Calculated properties

When Pt3Cd2Ga (R-3m) is calculated with DFT (r2SCAN), the field gradient Vzz (Pt) is -28.6 ×10²¹ V/m² and the field gradient's asymmetry (Pt) is 0.74.

When AuTeCl (P21/c) is calculated with r²SCAN+rVV10, the field gradient Vzz (Au) is 18.9 ×10²¹ V/m², the field gradient's asymmetry (Au) is 0.15, the quadrupole coupling size (Au) is 250 MHz and the highest NQR line (Au) is 126 MHz.

We ran DFT (r2SCAN) on Ta2NbRuPt2 (Pmma) and found that its field gradient Vzz (Pt) is 11.3 ×10²¹ V/m² and its field gradient's asymmetry (Pt) is 0.54.

When Sc4AuAsTe2 (P2/m) is calculated with DFT (r2SCAN), the field gradient Vzz (Au) is -27.0 ×10²¹ V/m², the field gradient's asymmetry (Au) is 0.00, the quadrupole coupling size (Au) is 358 MHz and the highest NQR line (Au) is 179 MHz.

When Zr3RhAu2Al3 (P-62m) is calculated with DFT (r2SCAN), the field gradient Vzz (Au) is -10.6 ×10²¹ V/m², the field gradient's asymmetry (Au) is 0.00, the quadrupole coupling size (Au) is 141 MHz and the highest NQR line (Au) is 70.3 MHz.

When Fe5Rh6Pt (Cmmm) is calculated with DFT (r2SCAN), the field gradient Vzz (Pt) is 3.62 ×10²¹ V/m² and the field gradient's asymmetry (Pt) is 0.68.

We ran DFT (r2SCAN) on Ba2AuIn (P21/m) and found that its field gradient Vzz (Au) is -42.1 ×10²¹ V/m², its field gradient's asymmetry (Au) is 0.22, its quadrupole coupling size (Au) is 557 MHz and its highest NQR line (Au) is 281 MHz.

We ran DFT (r2SCAN) on Nb6Ru5Pt (C2/m) and found that its field gradient Vzz (Pt) is -13.8 ×10²¹ V/m² and its field gradient's asymmetry (Pt) is 0.27.

We ran r²SCAN+rVV10 on Ba4PtAu (C2/c) and found that its field gradient Vzz (Pt) is -2.61 ×10²¹ V/m², its field gradient's asymmetry (Pt) is 0.17, its field gradient Vzz (Au) is 3.23 ×10²¹ V/m², its field gradient's asymmetry (Au) is 0.44, its quadrupole coupling size (Au) is 42.8 MHz and its highest NQR line (Au) is 22.1 MHz.

When kuznetsovite (Hg3(AsO4)Cl) is calculated with DFT (r2SCAN), the field gradient Vzz (Hg) is -27.5 ×10²¹ V/m², the field gradient's asymmetry (Hg) is 0.49, the quadrupole coupling size (Hg) is 257 MHz and the highest NQR line (Hg) is 133 MHz.

When CsCaHgBr5 (C2/c) is calculated with r²SCAN+rVV10, the field gradient Vzz (Hg) is -10.9 ×10²¹ V/m², the field gradient's asymmetry (Hg) is 0.02, the quadrupole coupling size (Hg) is 102 MHz and the highest NQR line (Hg) is 51.1 MHz.

When Ti2IrPdAl2 (P-6m2) is calculated with DFT (r2SCAN), the field gradient Vzz (Ir) is 23.4 ×10²¹ V/m² and the field gradient's asymmetry (Ir) is 0.00.

When Nb2V3Ir (P63/mmc) is calculated with DFT (r2SCAN), the field gradient Vzz (Nb) is -0.16 ×10²¹ V/m² and the field gradient Vzz (V) is 2.70 ×10²¹ V/m².

When Sr2LaIr (Amm2) is calculated with r²SCAN+rVV10, the field gradient Vzz (Ir) is -12.9 ×10²¹ V/m² and the field gradient's asymmetry (Ir) is 0.33.

We ran DFT (r2SCAN) on La3Ir2Ge3 (Cmcm) and found that its field gradient Vzz (Ir) is 21.1 ×10²¹ V/m², its field gradient's asymmetry (Ir) is 0.01, its quadrupole coupling size (Ir) is 415 MHz and its highest NQR line (Ir) is 208 MHz.

When V3IrPt2 (P4/mmm) is calculated with DFT (r2SCAN), the field gradient Vzz (Ir) is 7.16 ×10²¹ V/m², the field gradient's asymmetry (Ir) is 0.00, the quadrupole coupling size (Ir) is 141 MHz and the highest NQR line (Ir) is 70.6 MHz.

When SrPt4B4 (I4/m) is calculated with DFT (r2SCAN), the field gradient Vzz (Pt) is -12.8 ×10²¹ V/m² and the field gradient's asymmetry (Pt) is 0.13.

When V3Rh3Pt2 (Immm) is calculated with DFT (r2SCAN), the field gradient Vzz (Pt) is 4.24 ×10²¹ V/m² and the field gradient's asymmetry (Pt) is 0.78.

When Y2RuPtC (P4/mmm) is calculated with DFT (r2SCAN), the field gradient Vzz (Pt) is 15.6 ×10²¹ V/m² and the field gradient's asymmetry (Pt) is 0.00.

When ScZrAu (Pnma) is calculated with DFT (r2SCAN), the field gradient Vzz (Au) is 9.30 ×10²¹ V/m², the field gradient's asymmetry (Au) is 0.89, the quadrupole coupling size (Au) is 123 MHz and the highest NQR line (Au) is 69.1 MHz.

When HfCu2Au (Pmmn) is calculated with DFT (r2SCAN), the field gradient Vzz (Au) is 10.1 ×10²¹ V/m², the field gradient's asymmetry (Au) is 0.44, the quadrupole coupling size (Au) is 134 MHz and the highest NQR line (Au) is 69.1 MHz.

When SrMg4Pt2 (P42/mnm) is calculated with DFT (r2SCAN), the field gradient Vzz (Pt) is 14.7 ×10²¹ V/m² and the field gradient's asymmetry (Pt) is 0.89.

We ran DFT (r2SCAN) on Sr3CuIrO6 (C2/c) and found that its field gradient Vzz (Ir) is -28.9 ×10²¹ V/m² and its field gradient's asymmetry (Ir) is 0.55.

We ran DFT (r2SCAN) on Ba8IrAgAu2 (P2/m) and found that its field gradient Vzz (Au) is 6.89 ×10²¹ V/m², its field gradient's asymmetry (Au) is 0.43, its quadrupole coupling size (Au) is 91.1 MHz and its highest NQR line (Au) is 46.9 MHz.

When La4Bi3 (I-43d) is calculated with r²SCAN+rVV10, the field gradient Vzz (La) is -2.40 ×10²¹ V/m², the field gradient's asymmetry (La) is 0.00, the quadrupole coupling size (La) is 12.0 MHz, the highest NQR line (La) is 2.56 MHz, the field gradient Vzz (Bi) is 15.7 ×10²¹ V/m² and the field gradient's asymmetry (Bi) is 0.00.

We ran DFT (r2SCAN) on Ca3Ni6Pd2Pt (R-3m) and found that its field gradient Vzz (Pt) is -31.9 ×10²¹ V/m² and its field gradient's asymmetry (Pt) is 0.00.

We ran DFT (r2SCAN) on Y3PtZn3 (Imm2) and found that its field gradient Vzz (Pt) is 34.9 ×10²¹ V/m² and its field gradient's asymmetry (Pt) is 0.03.

When sylvanite (AgAuTe4) is calculated with r²SCAN+rVV10, the field gradient Vzz (Au) is 23.5 ×10²¹ V/m², the field gradient's asymmetry (Au) is 0.14, the quadrupole coupling size (Au) is 311 MHz and the highest NQR line (Au) is 156 MHz.

We ran DFT (r2SCAN) on CaYMgZn (P4mm) and found that its field gradient Vzz (Mg) is 0.09 ×10²¹ V/m², its field gradient's asymmetry (Mg) is 0.00, its quadrupole coupling size (Mg) is 0.427 MHz, its highest NQR line (Mg) is 0.128 MHz and its field gradient Vzz (Zn) is 0.21 ×10²¹ V/m².

When YHfRh (C2/m) is calculated with DFT (r2SCAN), the field gradient Vzz (Y) is 2.32 ×10²¹ V/m², the field gradient's asymmetry (Y) is 0.51, the field gradient Vzz (Hf) is 5.04 ×10²¹ V/m², the field gradient's asymmetry (Hf) is 0.87, the quadrupole coupling size (Hf) is 411 MHz and the highest NQR line (Hf) is 80.9 MHz.

When YPdAu2 (Pmmn) is calculated with DFT (r2SCAN), the field gradient Vzz (Au) is -9.13 ×10²¹ V/m², the field gradient's asymmetry (Au) is 0.06, the quadrupole coupling size (Au) is 121 MHz and the highest NQR line (Au) is 60.4 MHz.

When La2IrPd (P21/m) is calculated with DFT (r2SCAN), the field gradient Vzz (Ir) is -14.5 ×10²¹ V/m², the field gradient's asymmetry (Ir) is 0.72, the quadrupole coupling size (Ir) is 287 MHz and the highest NQR line (Ir) is 155 MHz.